Computed values

| Crystal | Space group | Theory | Electron effective mass [m_e] |
|---|---|---|---|
| SnGeSiN4 | Pm, monoclinic | PBE | 0.27 |